| formula | method | remark | reaction energy from total electronic energies [eV] | Gibbs reaction energy at 200 °C, all gases at 1 bar each [eV] | Gibbs reaction energy at 300 °C, all gases at 1 bar each [eV] | Gibbs reaction energy at 400 °C, all gases at 1 bar each [eV] |
|---|---|---|---|---|---|---|
| Mo(s) growth from the gas-phase reactants Mo(CH$_2$CHCH$_2$)$_4$ + 2 H$_2$ with 6 C$_2$H$_4$ as the gaseous by-product | RPBE//rev-vdW-DF2 | this method missed its lab check, putting depositions too far uphill | -0.96 | -3.88 | -4.49 | -5.08 |